Simulation summary

Task: estimate the DD-r2SCAN result for La on Hf's site next to interstitial H in monoclinic HfO2 [P21/c] (in its lowest form at each charge) (remark: the supercell may bias an open shell's anisotropy; not checked against measurements).
Answer: rate of change of the formation energy with equibiaxial tensile strain in (001), charge +1, Fermi level at the top of the valence band -262 meV/% and formation energy change per unit tensile strain under [100] uniaxial stress, q = +1, EF at the valence band maximum -15 meV/%

Task: estimate the r2SCAN+rVV10 on r2SCAN geometries result for the recoil ejection of F from the surface of initially bare Al(100), then modified (added F: 6.3 per nm²) (kick along the outward normal to the F atom, which has 1 F-Al bond to the surface and is outermost, 1.27 nm² cell at 0 K) (remark: the same calculation in r2SCAN missed its lab check on differences between elements' cohesive energies).
Answer: E_removal (neutral F to infinite separation, unrelaxed) 7.21 eV

Q: What does LC-ωPBE-D3(BJ)/SMD//B3LYP-D4 give for the aqueous cleavage of the Si-O bond of Si(OH)2-O in the ring Si(OH)2O(SiH2O)3 (a cluster model of SiO2) by HO2⁻ (keeping its O-O bond) (extra explicit waters: 3, etchant: 1 M, mechanism: associative) (remark: this method missed its lab check)?
A: The free energy of activation ΔG_act (25 °C, max. rise from reactants or any prior minimum) is 62.7 kJ mol⁻¹ and the log10 of the Eyring rate constant per bond (s⁻¹) at 25 °C and 1 M etchant is 1.8.

Task: estimate the DFT-PBEsol result for ZrC [Fm-3m] (in tension along [110], other stresses relaxed) (remark: past the first instability in r2SCAN).
Answer: tensile Cauchy stress σ at a strain of 30% 54.4 GPa, tensile Cauchy stress σ at a strain of 32.5% 53.8 GPa and tensile Cauchy stress σ at a strain of 35% 49.4 GPa

Task: estimate the DFT (r2SCAN) result for Ti at the coincidence interface of Rh(111) with N-terminated WC-type TaN(0001) (one solute atom per 1.00 nm², matched at 16:13 surface cells, rotated by 13.9°, TaN strained by 1.5% and 1.5%) (remark: this method missed its lab check; an idealized interface, with no sites tried inside the TaN; the host has moments that may be an artifact; the fracture surfaces are metastable).
Answer: change in ideal work of separation per segregant atom, Rice-Wang thermodynamic model, segregant on the Rh fracture surface (negative if embrittling) 0.89 eV and change in work of separation per unit area (solute on the Rh fracture surface) 0.14 J m⁻²

Q: What does optB88-vdW//rev-vdW-DF2 give for the reaction Ta(NH3)(Cp)* → Ta(Cp)* + NH3* on N-terminated ε-TaN(10-11) (remark: this method puts whole depositions too far uphill)?
A: The reaction energy with each species adsorbed separately is -0.72 eV.

Q: What does G0W0@ωB97X-D3(BJ)//ωB97X-D3(BJ) give for gaseous RuF2Cl2 (name: dichlorodifluororuthenium) (remark: not checked against measurements; a ground state's spin is unsure)?
A: The vertical ionization energy from occupied level 13 (counted from the HOMO, degenerate levels as one) is 14.6 eV, the vertical ionization energy from occupied level 14 (counted from the HOMO, degenerate levels as one) is 14.7 eV, the vertical ionization energy from occupied level 15 (counted from the HOMO, degenerate levels as one) is 14.8 eV, the vertical ionization energy from occupied level 16 (counted from the HOMO, degenerate levels as one) is 15.0 eV, the vertical ionization energy from occupied level 17 (counted from the HOMO, degenerate levels as one) is 15.1 eV and the vertical ionization energy from occupied level 18 (counted from the HOMO, degenerate levels as one) is 15.5 eV.

Task: estimate the hybrid DFT (HSE06) result for nitrogen substituting for oxygen next to zinc substituting for gallium in monoclinic gallium sesquioxide (charge +3, spin 1/2, on the Ga site with 4 O at a mean 1.84 Å and the O site with 3 Ga at a mean 1.91 Å, about Cs symmetry, nucleus: N with 2 O at 1.36 Å, part of the defect and with the most spin).
Answer: ¹⁴N HFC principal value Aii (lowest in magnitude) -0.37 MHz, ¹⁴N A-tensor eigenvalue of intermediate magnitude -2.07 MHz, principal ¹⁴N hyperfine coupling constant of largest magnitude 120 MHz and part of the ¹⁴N hyperfine constant a_iso due to core-electron spin polarization -40.0 MHz

Task: estimate the r2SCAN molecular dynamics result for the recoil ejection of NH2 from the surface of initially bare TiN(100), then modified (added H: 5.6 per nm²) (kick along the outward normal to the group NH2 as a whole, which has 2 N-Ti bonds to the surface and whose N lies 0.71 Å below the highest atom, 0.71 nm² cell at 0 K) (remark: not checked against measurements; the threshold for a recoil of one of its atoms alone could be quite different).
Answer: recoil energy at the ejection threshold 3.93 eV and recoil-threshold to frozen-atom-removal energy ratio 0.97

Task: estimate the r2SCAN+rVV10//rev-vdW-DF2 result for the formation of 2 SiH₂* from SiH₂SiH₂* on the Si termination of HfSi(210) (cell axes ordered b < c < a) (remark: the same calculation in rev-vdW-DF2 missed its lab check).
Answer: activation energy (Ea) relative to the adsorbed reactant state 0.98 eV

Task: estimate the RPBE//r2SCAN+rVV10 result for the etch step H(g) → H (on the site's own Si), with none of the surface's bonds parted (the first reaction of H• near the Si-Si chain bond of (*Si)(*SiF)2SiF) on Si(110) with a single fluorine atom chemisorbed on each first-layer silicon atom (in-plane cell area of 1.25 nm²) (remark: not checked against measurements).
Answer: reaction energy ΔEr (product relative to isolated reactants) -0.54 eV

Task: estimate the harmonic transition-state theory on RPBE//rev-vdW-DF2 result for the SiH₂I₂* → SiH₂I* + I* step on a CoSi(100) slab with Co/Si termination and 3.2 Me-amd per nm² already adsorbed (1.56 nm² cell, Me-amd: N,N'-dimethylacetamidinate) (remark: it may split as it lands; the layer has a lower arrangement that the search missed; the saddle has no imaginary mode on a rigid slab; the saddle is mainly another motion than the bond's breaking; the reactant is unbound in this method, so this means little).
Answer: log10(kf/s⁻¹) at 200 °C -3.9, log10(kf/s⁻¹) at 300 °C -1.1 and log10(kf/s⁻¹) at 400 °C 0.8